Calculations on Al2InAs3 (Cc, #9) with r²SCAN+rVV10 yield an electron density-of-states effective mass of 0.35 m_0, an effective density of states in the conduction band at 300 K of 5.2e+18 cm^-3, an energy distance from the lowest conduction band to the next of 0.23 eV, a hole effective mass of 0.52 m_0, a valence band DOS mass of 1.4 m_0 and a 300 K effective density of valence-band states N_V of 4e+19 cm^-3. Calculations on CsAsF4 (P21, #4) with r2SCAN yield an electron density-of-states effective mass of 4.4 m_0, an effective density of states in the conduction band at 300 K of 2.3e+20 cm^-3, an energy distance from the lowest conduction band to the next of 0.05 eV, a hole effective mass of 14 m_0, a valence band DOS mass of 22 m_0 and a 300 K effective density of valence-band states N_V of 2.5e+21 cm^-3.